{"compound": "V3Fe", "space_group": "Pm-3n", "method": "r²SCAN + SOC", "Fe orbital moment for magnetization along the a axis [μ_B]": 0.026}